compound, case, theory, remark, initial-state O 1s core-level binding energy shift relative to the O average in the defect-free film [eV], change in the atom's initial-state O 1s binding energy on introducing the defect [eV]
amorphous InGaZnO₄ quenched at 3 K/ps, "O atom (bonded to 1 In, 1 Ga and 2 Zn; 2.87 Å from the defect) at an O vacancy holding one H (charge +1; as H on metal; the missing O was bonded to 2 Ga and 2 Zn; nearest metals Zn at 1.6 Å, Zn at 2.2 Å, Ga at 2.3 Å, Ga at 2.6 Å and Ga at 3.5 Å)", r2SCAN meta-GGA, "not checked against measurements; a learned potential made the glass; without the cell's charged background, about 0.2 eV higher per unit of positive charge; with the core hole its sign may differ", 0.09, -0.07